Simulation summary

At the r2SCAN level, AgCdMnF$_{6}$ [#15] shows a magnetic moment per atom of 0.45 μ_B/atom.